{"compound": "Zn2Sn2NAs3", "space_group": "C2", "system": "Ge substituting for As (site 1 of 2), 1 in 12", "method": "DFT (PBEsol)", "remark": "doubtful: the moment doesn't fit the electron count, so bands are partly filled on this k-mesh", "M_tot per cell [μB]": 0.853, "highest spin magnetic moment among all atomic sites [μB]": 0.163}
{"compound": "CsLiCu2Br4", "space_group": "I222", "system": "neutral missing copper atom, 32-atom cell", "method": "r2SCAN+rVV10", "remark": "doubtful", "M_tot per cell [μB]": 1}
{"compound": "SrBi2O4", "space_group": "C2/m", "system": "magnesium incorporated on the bismuth sublattice (site 2 of 2), 1 in 8", "method": "vdW-DF-cx", "M_tot per cell [μB]": 0.999, "highest spin magnetic moment among all atomic sites [μB]": 0.585}
{"compound": "hexagonal tungsten trioxide", "space_group": "P6_3/mcm", "system": "nitrogen incorporated on the oxygen sublattice (next to 1 W), 1 in 18", "method": "optB86b-vdW", "M_tot per cell [μB]": 1, "highest spin magnetic moment among all atomic sites [μB]": 0.452}
{"compound": "AcOH", "space_group": "F-43m", "system": "nitrogen incorporated on the oxygen sublattice, 1 in 8", "method": "DFT (r2SCAN)", "M_tot per cell [μB]": 0.999, "highest spin magnetic moment among all atomic sites [μB]": 0.536}
{"compound": "Zn6S5Se", "space_group": "C222", "system": "silver incorporated on the zinc sublattice (next to 4 S), 1 in 12", "method": "DFT-LDA", "remark": "doubtful", "M_tot per cell [μB]": 0.132, "highest spin magnetic moment among all atomic sites [μB]": 0.024}
{"compound": "SnGeSi2O8", "space_group": "P2/m", "system": "neutral missing germanium atom, 48-atom cell", "method": "N12", "M_tot per cell [μB]": 3.998, "highest spin magnetic moment among all atomic sites [μB]": 0.615}
{"compound": "Rb2PbO3", "space_group": "Pnma", "system": "indium incorporated on the lead sublattice, 1 in 4", "method": "DFT (r2SCAN)", "M_tot per cell [μB]": 1, "highest spin magnetic moment among all atomic sites [μB]": 0.824}
{"compound": "AgNCO", "space_group": "P2_1/m", "system": "nickel incorporated on the silver sublattice, 1 in 8", "method": "EV93", "M_tot per cell [μB]": 0.999, "highest spin magnetic moment among all atomic sites [μB]": 0.873}
{"compound": "scheelite-type BaWO4", "space_group": "I41/a", "system": "Ce substituting for W, 1 in 4", "method": "TASK", "M_tot per cell [μB]": 1.999, "highest spin magnetic moment among all atomic sites [μB]": 0.431}
{"compound": "Ge2Sb4SeTe7", "space_group": "Cm", "system": "Ti substituting for Sb (site 1 of 4), 1 in 12", "method": "rVV10", "M_tot per cell [μB]": 1, "highest spin magnetic moment among all atomic sites [μB]": 0.870}
{"compound": "Cs2PSe5", "space_group": "P-1", "system": "Te substituting for P, 1 in 4", "method": "DFT (PBEsol)", "M_tot per cell [μB]": 0.999, "highest spin magnetic moment among all atomic sites [μB]": 0.192}
{"compound": "TeBr4 (tellurium tetrabromide)", "space_group": "C2/c", "system": "neutral missing bromine atom (2-fold site), 30-atom cell", "method": "rVV10", "remark": "doubtful: it relaxed to a cell whose proportions differ from the given one's by over 8%", "M_tot per cell [μB]": 1, "highest spin magnetic moment among all atomic sites [μB]": 0.277}
{"compound": "chalcopyrite CuGaS2", "space_group": "I-42d", "system": "Ti substituting for Ga, 25% Ti", "method": "DFT (r2SCAN)", "M_tot per cell [μB]": 1, "highest spin magnetic moment among all atomic sites [μB]": 0.803}
{"compound": "GaAlBP3", "space_group": "P3m1", "system": "neutral missing phosphorus atom (site 1 of 6), 48-atom cell", "method": "DFT (r2SCAN)", "M_tot per cell [μB]": 1, "highest spin magnetic moment among all atomic sites [μB]": 0.378}
{"compound": "CdIn2O4 (cadmium indate)", "space_group": "I4_1/amd", "system": "ruthenium incorporated on the indium sublattice, 1 in 8", "method": "WC", "remark": "doubtful: the moment doesn't fit the electron count, so bands are partly filled on this k-mesh", "M_tot per cell [μB]": 1.111, "highest spin magnetic moment among all atomic sites [μB]": 0.909}
{"compound": "Al4PAs3", "space_group": "Pmn21", "system": "Ti substituting for Al (site 3 of 4), 1 in 16", "method": "DFT (PBEsol)", "M_tot per cell [μB]": 1, "highest spin magnetic moment among all atomic sites [μB]": 0.709}
{"compound": "SrYAgSe3", "space_group": "C2/m", "system": "neutral selenium on the silver site, 36-atom cell", "method": "DFT-LDA", "remark": "doubtful", "M_tot per cell [μB]": 0.333, "highest spin magnetic moment among all atomic sites [μB]": 0.065}
{"compound": "CdSnGeO5", "space_group": "C2/c", "system": "neutral missing tin atom, 32-atom cell", "method": "BEEF-vdW", "M_tot per cell [μB]": 4, "highest spin magnetic moment among all atomic sites [μB]": 0.760}
{"compound": "TiSiO4 (titanium orthosilicate)", "space_group": "F-43m", "system": "gallium incorporated on the silicon sublattice, 1 in 4", "method": "WC", "M_tot per cell [μB]": 0.921, "highest spin magnetic moment among all atomic sites [μB]": 0.046}
{"compound": "Li2Cu2TeO6", "space_group": "C2/m", "system": "neutral missing copper atom, 33-atom cell", "method": "DFT (r2SCAN)", "M_tot per cell [μB]": 1, "highest spin magnetic moment among all atomic sites [μB]": 0.666}
{"compound": "Be2Y2SiO7", "space_group": "P-421m", "system": "neutral Be-on-Si antisite, 48-atom cell", "method": "DFT (PBEsol)", "M_tot per cell [μB]": 2, "highest spin magnetic moment among all atomic sites [μB]": 0.215}
{"compound": "chalcopyrite AgInSe2", "space_group": "I-42d", "system": "Ir substituting for Ag, 1 in 8", "method": "DFT (r2SCAN)", "remark": "doubtful: the moment doesn't fit the electron count, so bands are partly filled on this k-mesh", "M_tot per cell [μB]": 1.111, "highest spin magnetic moment among all atomic sites [μB]": 0.608}
{"compound": "RbGaP", "space_group": "C2/m", "system": "neutral missing gallium atom, 36-atom cell", "method": "HLE17", "remark": "doubtful", "M_tot per cell [μB]": 0.496, "highest spin magnetic moment among all atomic sites [μB]": 0.113}
{"compound": "AlSCl", "space_group": "P2_1/m", "system": "neutral missing aluminum atom, 48-atom cell", "method": "r2SCAN+D3(BJ)", "M_tot per cell [μB]": 1, "highest spin magnetic moment among all atomic sites [μB]": 0.354}
{"compound": "rock-salt cadmium sulfide", "system": "ruthenium incorporated on the cadmium sublattice, 1 in 27", "method": "PBEsol+SOC", "remark": "doubtful: the moment doesn't fit the electron count, so bands are partly filled on this k-mesh", "M_tot per cell [μB]": 0.680, "highest spin magnetic moment among all atomic sites [μB]": 0.422, "largest magnitude of the atomic orbital moment μL [μB]": 0.247}
{"compound": "Li2InGaSe4", "space_group": "I-4", "system": "neutral missing indium atom, 40-atom cell", "method": "AM05", "M_tot per cell [μB]": 1, "highest spin magnetic moment among all atomic sites [μB]": 0.106}
{"compound": "SiN2", "space_group": "Pa-3", "system": "V substituting for Si, 1 in 16", "method": "r2SCAN+rVV10", "M_tot per cell [μB]": 1, "highest spin magnetic moment among all atomic sites [μB]": 1.051}
{"compound": "Ru3Co", "space_group": "P-6m2", "system": "neutral missing ruthenium atom (next to 12 Ru), 36-atom cell", "method": "DFT (r2SCAN)", "remark": "doubtful", "M_tot per cell [μB]": 15.66}
{"compound": "Cs4Au2AsBi", "space_group": "Amm2", "system": "germanium incorporated on the bismuth sublattice, 1 in 4", "method": "DFT (r2SCAN)", "M_tot per cell [μB]": 1, "highest spin magnetic moment among all atomic sites [μB]": 0.223}
{"compound": "LiFePO4 (lithium iron phosphate)", "space_group": "Cmcm", "system": "gallium incorporated on the iron sublattice, 1 in 4", "method": "DFT (PBEsol)", "M_tot per cell [μB]": 11.03, "highest spin magnetic moment among all atomic sites [μB]": 3.339}
{"compound": "KLiMnCl6", "space_group": "P312", "system": "neutral Cl interstitial, 27-atom cell", "method": "DFT (PBEsol)", "M_tot per cell [μB]": 10, "highest spin magnetic moment among all atomic sites [μB]": 3.133}